DFT results

As_Si at the (114)[1-10] symmetric tilt grain boundary in C11b MoSi2 (0.81 nm² per solute atom) was studied in r2SCAN (remark: not checked against measurements; the host has moments that may be an artifact; the fracture surfaces are metastable), where its change in ideal work of separation per segregant atom, Rice-Wang thermodynamic model, segregant at its most favourable site on either fracture surface (negative if embrittling) equals -1.35 eV, its change in ideal work of separation per area, solute in its most stable free-surface site on either side equals -0.27 J/m2 and its energy to transfer the solute from a substitutional site in bulk MoSi2 to its most stable site on either fracture surface equals -1.92 eV.